DFT results

Formula, Symmetry, System, Functional, Remark, E_surf [J/m2]
MoIr3, P63/mmc, "(0001) surface, 4.4 Å film", PET-OMAD-S (machine-learned potential), -, 2.56
LiCrGe2O6 (0 1 0), C2/c, 8.5 Å thin film, r2SCAN+rVV10, -, 2.11
VW3 intermetallic, Fm-3m, "(1 1 0) face, 4.4 Å thin film", r2SCAN, -, 3.36
Rb4GaI5, I4, "(100) surface, 22.5 Å film", PBEsol, -, 0.11
cobalt gallium germanide CoGaGe, F-43m, "(1 1 0) face, 7.9 Å thin film", PET-OMat-S (machine-learned potential), -, 1.11
Ag2SnSSe2 (0 1 0), Cmc21, 10.9 Å thin film, rMS-RPBEl, doubtful: it includes the strain energy of another functional's geometry, 0.12
CaRhNiSi2, I-4m2, "(100) surface, 4.0 Å film", MS-B86bl, doubtful: it includes the strain energy of another functional's geometry, 1.48
InAlTe2, R3m, "(11-20) surface, 10.1 Å film", r2SCAN+SOC, -, 0.21
TiPtPdAu intermetallic, I-4m2, "(1 0 0) face, 5.9 Å thin film", mBEEF, doubtful: it includes the strain energy of another functional's geometry, 2.04
TiTaNb intermetallic, I4mm, "(1 0 0) face, 4.9 Å thin film", PET-OMAD-S (machine-learned potential), -, 2.16
In5GaP6, C2, "(100) surface, 18.5 Å film", MS0, doubtful: it includes the strain energy of another functional's geometry, 0.71
Ni8SnAs2, P-1, "(100) surface, 8.2 Å film", HSE06, doubtful: it includes the strain energy of another functional's geometry, 1.48
titanium germanide Ti2Ge, P4/nmm, "(1 0 0) face, 11.0 Å thin film", optB88-vdW, doubtful: it includes the strain energy of another functional's geometry, 2.14
CoPTe, P21/c, "(001) surface, 11.5 Å film", OFR2, doubtful: it includes the strain energy of another functional's geometry, 0.82
Zr4NO (1 1 0), I41md, 5.4 Å thin film, SevenNet-0 (machine-learned potential), -, 1.79
Nb2VAu intermetallic, P4/mmm, "(1 1 0) face, 9.1 Å thin film", CHGNet 0.3.0 (machine-learned potential), -, 1.35
palladium germanide Pd3Ge4, R-3m, "(11-20) face, 7.9 Å thin film", LDA, doubtful: it includes the strain energy of another functional's geometry, 1.21
gold copper germanide Au4Cu4Ge, I4/mmm, "(0 0 1) face, 5.7 Å thin film", HSE06, doubtful: it includes the strain energy of another functional's geometry, 0.97
RuRh3 intermetallic, P63/mmc, "(10-10) face, 9.3 Å thin film", PET-OMat-S (machine-learned potential), -, 2.15
BaPdP, P63/mmc, "(11-20) surface, 10.4 Å film", PBEsol, -, 0.94
CoPt5Ni4 intermetallic, P4/mmm, "(1 1 0) face, 3.8 Å thin film", PBEsol, -, 2.47
UOSe (1 0 0), P4/nmm, 5.7 Å thin film, PET-OMat-S (machine-learned potential), -, 0.92
La2PdGa intermetallic, P4/mmm, "(1 1 0) face, 10.3 Å thin film", r2SCAN+SOC, -, 0.81
ordered Ga0.5Al0.5As0.5Sb0.5 (11-20), R3m, 10.4 Å thin film, r2SCAN+D4, -, 0.71
ordered AlP0.6As0.4 (0 1 0), Cm, 3.9 Å thin film, PBEsol, -, 0.75
yttrium platinum telluride Y5PtTe4, I4/mmm, "(1 1 0) face, 8.9 Å thin film", BEEF-vdW, doubtful: it includes the strain energy of another functional's geometry, 0.55
lutetium bismuth oxide LuBiO4, C2/c, "(0 1 0) face, 10.9 Å thin film", SevenNet-l3i5 (machine-learned potential), -, 1.20
CaRhGeSi2 (1 0 0), I4mm, 4.2 Å thin film, HSE06, doubtful: it includes the strain energy of another functional's geometry, 1.12
lanthanum gallium selenide LaGaSe2, Pmc21, "(1 1 0) face, 10.2 Å thin film", MS0, doubtful: it includes the strain energy of another functional's geometry, 0.64
TiTaWRu intermetallic, P4mm, "(1 1 0) face, 8.9 Å thin film", PET-MAD-S 1.6 (machine-learned potential), -, 3.00
SrBe2PAs (1 0 0), I4mm, 5.6 Å thin film, HSE06, doubtful: it includes the strain energy of another functional's geometry, 1.08
CrAsTe (1 0 0), Pca21, 6.3 Å thin film, PBEsol, -, 0.75